First-principles data

Sr6Pd2Au (P-31m), (10-11) surface, ending in Sr over Sr and Pd by r2SCAN → WF 2.54 eV
Cu2YLaSi2 (P-3m1, No. 164), (0001)-oriented surface, terminated by CuSi over Y by r2SCAN → WF 5.00 eV